Simulation summary

Within TASK on r2SCAN geometries, S-substituted InP (F-43m, 1.56% S occupancy on the P site, 3.1×10²⁰ cm⁻³) (periodically arranged neutral impurities, cell dimensions from r2SCAN+rVV10 for the undoped crystal, no spin-orbit interaction) (remark: the same calculation in HSE06 missed its lab check) is found to have a calculated energy gap change of the dopant-free host with an equal number of excess electrons in a homogeneous neutralizing background of -0.012 eV.
Within DFT-r2SCAN, 4H-SiC (P63mc) at a substitutional Ga doping level of 3.8×10²⁰/cm³ (0.781% of Si lattice sites) (dopants: neutral and periodic, site: hexagonal, neighbors: 4 C, lattice: undoped r2SCAN, site symmetry: 3m, SOC: off) (remark: the same calculation in HSE06 missed its lab check; another form is close in energy, and other methods may prefer it) is found to have a calculated bandgap shift of the undoped host with the same number of holes and a uniform compensating background of 0.010 eV, a hole effective mass from the plasma frequency (undoped host in jellium, same p) of 1.19 m_e and an unscreened plasma energy E_p of the host crystal with the same hole density compensated by jellium instead of dopant ions of 0.662 eV.
Al-substituted SiGe (F-43m, 0.926% Al occupancy on the Ge site, 2.2×10²⁰ cm⁻³) (ordered alloy, periodically repeated neutral dopants, lattice constants fixed at the undoped r2SCAN values, no SOC) was studied in TASK on r2SCAN geometries (remark: the same calculation in HSE06 missed its lab check), where its calculated bandgap shift of the undoped host with the same number of holes and a uniform compensating background equals 0.005 eV, its hole effective mass from the plasma frequency (undoped host in jellium, same p) equals 0.264 m_e and its unscreened plasma energy E_p of the host crystal with the same hole density compensated by jellium instead of dopant ions equals 1.06 eV.
Within TASK on r2SCAN geometries, bulk SnO2 (P42/mnm) in which Sb substitutes for 6.25 mol% of the Sn (dopant density 1.7×10²¹ cm⁻³) (neutral dopants on a regular lattice, r2SCAN cell of the dopant-free crystal, SOC off) (remark: the same calculation in HSE06 missed its lab check) is found to have a calculated energy gap change of the dopant-free host with an equal number of excess electrons in a homogeneous neutralizing background of -0.030 eV, an absorption-edge blueshift for the pristine host with as many added electrons and a uniform compensating background of 1.717 eV, a m*_opt (undoped host + jellium, same electron concentration) of 0.456 m_e and an unscreened ħω_p (undoped host, same electron count, jellium background) of 2.28 eV.
Within HSE06 on r2SCAN geometries, H-doped InGaZnO4 (R3m, 6.25% of O sites substituted, 3.1×10²¹ cm⁻³) (crystal with Ga and Zn in separate layers, periodic array of neutral dopants, site beside 1 Ga and 3 Zn, at the undoped r2SCAN lattice, no spin-orbit coupling) (remark: this method missed its lab check) is found to have a calculated energy gap change of the dopant-free host with an equal number of excess electrons in a homogeneous neutralizing background of -0.244 eV, an absorption-edge blueshift for the pristine host with as many added electrons and a uniform compensating background of 1.878 eV, a m*_opt (undoped host + jellium, same electron concentration) of 0.610 m_e and an unscreened ħω_p (undoped host, same electron count, jellium background) of 2.63 eV.
MoSe2 (2H polytype, P63/mmc) containing 3.2×10²⁰ Ta atoms per cm³ on 2% of its Mo lattice sites (ordered uncharged dopants in a bulk layered crystal, r2SCAN+rVV10-optimized lattice of the undoped material, spin-orbit effects ignored) was studied in TASK on r2SCAN+rVV10 geometries (remark: the same calculation in HSE06 missed its lab check), where its calculated bandgap shift of the undoped host with the same number of holes and a uniform compensating background equals 0.003 eV, its hole effective mass from the plasma frequency (undoped host in jellium, same p) equals 0.911 m_e and its unscreened plasma energy E_p of the host crystal with the same hole density compensated by jellium instead of dopant ions equals 0.699 eV.
Within HSE06 on r2SCAN geometries, Ta-doped InGaZnO4 (R3m, 11.1% of In sites substituted, 1.4×10²¹ cm⁻³) (layered Ga/Zn ordering, periodically repeated neutral impurities, r2SCAN lattice of the pure host crystal, spin-orbit coupling not included) (remark: this method missed its lab check) is found to have a calculated energy gap change of the dopant-free host with an equal number of excess electrons in a homogeneous neutralizing background of -0.200 eV, an absorption-edge blueshift for the pristine host with as many added electrons and a uniform compensating background of 1.808 eV, a m*_opt (undoped host + jellium, same electron concentration) of 0.593 m_e and an unscreened ħω_p (undoped host, same electron count, jellium background) of 2.52 eV.
Within LAK on r2SCAN+rVV10 geometries, MoSe2 (2H polytype, P63/mmc) containing 5.0×10²⁰ Ta atoms per cm³ on 3.12% of its Mo lattice sites (ordered uncharged dopants in a bulk layered crystal, r2SCAN+rVV10-optimized lattice of the undoped material, spin-orbit effects ignored) (remark: the same calculation in HSE06 missed its lab check) is found to have a calculated bandgap shift of the undoped host with the same number of holes and a uniform compensating background of 0.002 eV.
Within DFT-r2SCAN, a 3C-SiC crystal (F-43m) with 3.0×10²¹ boron atoms per cubic centimeter incorporated on 6.25% of its carbon sites (neutral dopants on a regular lattice, r2SCAN cell of the dopant-free crystal, SOC off) (remark: the same calculation in HSE06 missed its lab check) is found to have a calculated bandgap shift of the undoped host with the same number of holes and a uniform compensating background of 0.077 eV, a hole effective mass from the plasma frequency (undoped host in jellium, same p) of 0.740 m_e and an unscreened plasma energy E_p of the host crystal with the same hole density compensated by jellium instead of dopant ions of 2.37 eV.
1.56 at.% Bi-substituted Ge (Fd-3m, impurity density 6.8×10²⁰ cm⁻³) (non-SOC calculation, ordered array of neutral impurities, host at its undoped r2SCAN lattice constants, conduction band edge defined at L) was studied in LAK on r2SCAN geometries (remark: the same calculation in HSE06 missed its lab check), where its calculated energy gap change of the dopant-free host with an equal number of excess electrons in a homogeneous neutralizing background equals -0.007 eV.
monoclinic Ga2O3 (β phase, C2/m) with a substitutional Cl density of 9.5×10²⁰/cm³ (1.67% of the O lattice sites) (periodic array of neutral dopants, site beside 3 Ga (1 of them tetrahedral), at the undoped r2SCAN lattice, no spin-orbit coupling) was studied in TASK on r2SCAN geometries (remark: the same calculation in HSE06 missed its lab check), where its calculated energy gap change of the dopant-free host with an equal number of excess electrons in a homogeneous neutralizing background equals -0.034 eV, its absorption-edge blueshift for the pristine host with as many added electrons and a uniform compensating background equals 0.953 eV, its m*_opt (undoped host + jellium, same electron concentration) equals 0.437 m_e and its unscreened ħω_p (undoped host, same electron count, jellium background) equals 1.73 eV.
Within LAK on r2SCAN geometries, Si-substituted InAs (F-43m, 1.56% Si occupancy on the As site, 2.8×10²⁰ cm⁻³) (periodically arranged neutral impurities, cell dimensions from r2SCAN+rVV10 for the undoped crystal, no spin-orbit interaction) (remark: the same calculation in HSE06 missed its lab check) is found to have a calculated bandgap shift of the undoped host with the same number of holes and a uniform compensating background of 0.002 eV, an increase in the absorption threshold energy on adding the same number of holes to the undoped host in jellium of 0.242 eV, a hole effective mass from the plasma frequency (undoped host in jellium, same p) of 0.484 m_e and an unscreened plasma energy E_p of the host crystal with the same hole density compensated by jellium instead of dopant ions of 0.890 eV.